| Crystal | Space group | Method | Remark | Result |
|---|---|---|---|---|
| Pb₃Sn₂SeTe₄ | #160 | PET-OMAD-S (machine-learned potential) | without LO-TO splitting | highest-frequency Γ mode without LO–TO splitting 138 cm-1 |
| LuOBr | #129 | WC | doubtful: it includes the strain energy of another functional's geometry | formation energy -2.95 eV/atom |